DFT results

- Hf3TiSe8 [R-3m]: r²SCAN+rVV10 shear modulus 18.4 GPa, Young's modulus 46.8 GPa, Poisson ratio 0.27, density 6.69 g/cm³, hydrostatic bulk modulus 27.6 GPa, universal anisotropy index 9.7
- Sc<sub>2</sub>ZnS<sub>4</sub> thiospinel: r²SCAN shifted to the HSE06 gap refractive index at long wavelengths 2.54, electronic permittivity 6.45, refractive index at 589 nm 2.73, onset of direct absorption at 1 per μm 2.71 eV, computed onset above band gap 1.15 eV, onset of direct absorption at 10 per μm 3.43 eV
- TlSnCl3 [R-3]: r²SCAN+rVV10 field gradient Vzz (Tl) -0.62 ×10²¹ V/m², field gradient's asymmetry (Tl) 0.00, field gradient Vzz (Sn) -14.9 ×10²¹ V/m², field gradient's asymmetry (Sn) 0.00, field gradient Vzz (Cl) 9.54 ×10²¹ V/m², field gradient's asymmetry (Cl) 0.23
- Pd<sub>2</sub>MgY<sub>2</sub> [Immm]: r2SCAN wavelength (dip in reflectance) 420 nm, reflectance (dip in reflectance) 35 %